DFT results

| crystal | space group | system | functional | Néel temperature by the force theorem [K] |
|---|---|---|---|---|
| CrF6KPd | Pmmm, No. 47 | transition: Néel | PBE force theorem, Monte Carlo | 136 |